Calculated properties

r2SCAN meta-GGA predicts that BaGaTaO5 (C2/c) has an a-axis lattice constant of 7.081 Å, a b of 9.458 Å and a c-axis length of 7.555 Å.

HSE06 hybrid DFT gives the HgP2(100) surface (Pna2_1) (4.9-Å-thick slab) a γ_surf of 0.3 J/m2.

r2SCAN meta-GGA gives Si2N2O (Cmc2_1) a median photon energy of the optical transitions of 11.68 eV.

HSE06 hybrid DFT predicts that gallium incorporated on the aluminum sublattice in L10 MnAl (sublattice concentration 1/16) has a mean density of states in a window of roughly ±0.4 eV centred on E_F of 0.397 states/eV per atom, a spin polarisation near the Fermi level of -38.13 %, a M_tot per cell of 58.53 Bohr magnetons and a largest single-site spin moment (m_max) of 3.949 Bohr magnetons.

r2SCAN meta-GGA predicts that BaSr2Fe3O9 (P-3m1) has a calculated energy gap of 0.0 eV.

HSE06 hybrid DFT predicts that lead incorporated on the gallium sublattice in Ga2Te5 (I4/m) (sublattice concentration 1/16) has a substitution energy E_sub of 1.2 eV.

r2SCAN meta-GGA gives the CaMgPd(001) surface (Pnma) (12.6-Å-thick slab) a nearest-neighbor distance averaged over all atoms of 2.788 Å, a slab thickness between the outermost nuclei of 11.37 Å and a smallest interatomic separation of 2.639 Å.

HISS predicts that the Al2CS(110) surface (I-42d) (7.1-Å-thick slab) has a CBM depth below vacuum of 3.3 eV.

DFT (PBEsol) predicts that a (100) film of Rb2NaMnF6 (about 12 Å thick, with H for the outermost F) has a largest single-site spin moment (m_max) of 3.656 Bohr magnetons.

r2SCAN meta-GGA predicts that the BaY2S3(10-10) surface (P-3m1) (6.9-Å-thick slab) has a γ_surf of 1.3 J/m2.

r2SCAN meta-GGA gives NbCoGe (F-43m) a CBM effective mass of 0.46 m_0.

HSE12 gives FeCo5Pd2 (P3m1) a calculated energy gap of 0.0 eV.

r²SCAN+D3(BJ)-ATM predicts that a neutral selenium interstitial in Sr3SeF3 (R-3) (supercell size: 28 atoms, reference: pure elements) (remark: doubtful: it includes the strain energy of another functional's geometry) has an E_form of -5.2 eV.

PET-OMat-S (machine-learned potential) gives MnFe2B (I-4) a softest optical mode frequency at q = 0 (negative if unstable) of 106.8 1/cm.

DFT (PBEsol) gives tin incorporated on the yttrium sublattice in Y2Ru2O7 (Fd-3m) (sublattice concentration 1/8) (remark: doubtful) an a-axis lattice constant of 10.06 Å and a ⟨d_NN⟩ (dopant site, 8-fold coordination) of 2.336 Å.

HSE06 hybrid DFT predicts that a neutral antimony vacancy (site 5 of 7) in In3Ga2Al2Sb7 (Cm) (42 atoms per supercell) has a calculated E_gap (HOMO-LUMO) of 0.000 eV.

HSE06 hybrid DFT predicts that antimony incorporated on the tellurium sublattice (next to 1 Hg and 3 Zn) in HgZn3SeTe3 (P3m1) (sublattice concentration 1/12) has a substitution energy E_sub of 1.5 eV.

r²SCAN+D3(BJ) predicts that Na substituting for Sc in scheelite-type ScVO4 (I41/a) (1 in 4) has a substitution energy E_sub of 9.0 eV.

PBEsol+DMFT gives the (100) surface of CaFe2SiP (I4mm) (5.8 Å film) a largest long-lived d-shell local moment in the paramagnetic state of 1.374 Bohr magnetons, a largest equal-time local magnetic moment of any d shell of 2.010 Bohr magnetons and a quasiparticle mass enhancement of 3.157.

HISS predicts that Ba2Ca2SbBiS (I4mm) has a calculated largest energy gap near the Fermi level of 1.223 eV and a calculated E_gap (HOMO-LUMO) of 1.223 eV.

SG4 predicts that Nb2AgF12 (P-1) has a mean density of states in a window of roughly ±0.4 eV centred on E_F of 0.208 states/eV per atom.

r2SCAN meta-GGA gives Te substituting for Sb in Al5AsSb4 (I-4) (1 in 16) (remark: doubtful) a substitution energy E_sub of 0.6 eV.

mBEEF gives In4GaTe4Se (Imm2) a mean density of states in a window of roughly ±0.4 eV centred on E_F of 0.417 states/eV per atom.

HSE06 hybrid DFT predicts that the Sc4IrCu2Al(10-10) surface (R-3m) (6.6-Å-thick slab) has a calculated energy gap of 0.0 eV.